With DFT-PBEsol, we obtain for TiZr2HfO8 (No. 6) a harmonic mean of the directional hole effective masses of 2.765 m0.

Calculations on B1 strontium telluride (+0.8% biaxial strain in the (001) plane) with DFT-PBEsol yield a harmonic mean of the directional hole effective masses of 0.332 m0, an energy relative to the unstrained structure of 1.341 meV per atom and a direction-averaged in-plane stress σ_ip (positive for tension) of 0.720 GPa.